Simulation summary

Calculations on an O vacancy near the interface of amorphous HfO2 on amorphous In3GaZn2O8 (2.9 Å into the amorphous In3GaZn2O8 from interface 1, at a site bonded to 2 Ga + 2 In) with HISS (remark: one site in one model; the glass itself may hold the carrier; includes a wider rearrangement of the stack; not converged with the cell's size; a lower structure may be missing; the same calculation in HSE06 missed its lab check) yield a defect level (+2/0) above EV of a-In₃GaZn₂O₈ of 3.14 eV.

With TASK, we obtain for interstitial H near the interface of amorphous Al2O3 on amorphous In3GaZn2O8 (0.5 Å into the amorphous In3GaZn2O8 from interface 1, bonded to 1 O at charge +1, bonded to 1 In + 1 Zn at charge -1) (remark: one site in one model; a metastable level in HSE06; the glass itself may hold the carrier; the same calculation in HSE06 missed its lab check) a defect level (0/-1) above EV of a-In₃GaZn₂O₈ of 0.55 eV.